At the HSE06+D3 level, digallium pentatelluride (Ga$_2$Te$_5$) (space group Cmc2$_1$) (under uniaxial strain of -0.8% in the [100] direction) shows a maximum first-shell Ga–neighbour separation r$_{max}$ of 2.689 angstrom. At the r2SCAN meta-GGA level, GaAlSTeSe (space group P1) shows a maximum first-shell Ga–neighbour separation r$_{max}$ of 2.653 angstrom. According to r2SCAN meta-GGA, Ta$_5$Ga$_6$ (space group Cmmm) (at p = 5 GPa) has a maximum first-shell Ga–neighbour separation r$_{max}$ of 2.890 angstrom and a relative change in volume ΔV/V$_0$ of -2.782 %. According to HSE06 hybrid DFT, Sc$_3$GaAl$_4$N$_8$ (space group Cm) (+2% (010) biaxial strain) has a maximum first-shell Ga–neighbour separation r$_{max}$ of 2.054 angstrom and a strain perpendicular to the (010) plane of -1.414 %. According to r2SCAN meta-GGA, AgCd$_2$GaSe$_4$ (space group Cm) (+1% (010) biaxial strain) has a maximum first-shell Ga–neighbour separation r$_{max}$ of 2.542 angstrom and a strain perpendicular to the (010) plane of -1.035 %. At the r2SCAN meta-GGA level, Ga$_4$AlP$_2$As$_3$ (space group Imm2) (-1.2% (010) biaxial strain) shows a maximum first-shell Ga–neighbour separation r$_{max}$ of 2.432 angstrom and a strain perpendicular to the (010) plane of 0.670 %. At the r2SCAN meta-GGA level, GaSc$_2$N$_3$ (space group Cmcm) shows a maximum first-shell Ga–neighbour separation r$_{max}$ of 2.254 angstrom.